{"compound": "α-cristobalite SiO2(101) with 4.9 single silanols per nm²", "system": "band of the antisymmetric C-H stretch of CH3 bonded to Si (6 modes per cell) at the reacting site before the step O-SiMe3* + WF6 → O-WF5* + SiMe3F (earlier: SiMe3(NMe2) binds at O-H and loses NMe2 as HNMe2), 1.6 nm² cell", "method": "DFT-PBEsol", "remark": "not checked against measurements", "out-of-plane IR intensity per cell [km/mol]": 7.8}